Simulation summary

| Crystal | Symmetry | System | expt. | Functional | Remark | Result |
|---|---|---|---|---|---|---|
| CrMn2Ga | Fm-3m, #225 | - | - | r2SCAN+SOC | doubtful: the run may have ended in a false, metastable or unconverged electronic or spin state | density of states within about 0.2 eV of the Fermi level 0.860 states/eV per atom; largest spin moment on one atom 3.819 μB; largest orbital moment on one atom, in size 0.021 μB |
| SrAuCuSi2 | I-4m2, #119 | uniaxially strained by +0.8% along [001] | - | PBEsol | - | density of states within about 0.2 eV of the Fermi level 0.309 states/eV per atom; energy relative to the unstrained cell 0.440 meV/atom; uniaxial stress, positive in tension 0.983 GPa |
| L12 FePd3 | - | - | ordered moment = 2.86 μB (for Fe, ordered alloy, neutron diffraction) | LDA | - | density of states within about 0.2 eV of the Fermi level 1.163 states/eV per atom; mean Fermi velocity 2.645 10⁵ m/s; spin polarisation near the Fermi level -54.98 %; largest spin moment on one atom 3.112 μB |
| PdPtH6 | R-3 | - | - | LDA | - | density of states within about 0.2 eV of the Fermi level 0.128 states/eV per atom |